Simulation summary

Within WC, HfWTiN3 in P-3m1 (constrained to the HfZrTiN3 lattice) is found to have a density of states within about 0.4 eV of the Fermi level of 0.507 states/eV per atom.
Within SCAN, HfRh2Fe in P4/mmm (remark: not the ground state; doubtful: it includes the strain energy of another functional's geometry) is found to have a formation energy of -0.7 eV/atom.
Within DFT (r2SCAN), In2AlNP2 in I-4m2 (constrained to the In2AlNAs2 lattice) is found to have a mean distance to the nearest neighbour of 2.352 Å and a mean distance from the P site to its 4 nearest neighbours of 2.489 Å.
Within PBE0, Rb2BiOF5 in I4mm (remark: without LO-TO splitting) is found to have a highest zone-center phonon of 702 cm-1.